Simulation summary

DFT (LDA) gives MoFeP (space group Pnma) an electronic DOS in a window of about ±0.4 eV centered on the Fermi energy of 0.811 states/eV per atom.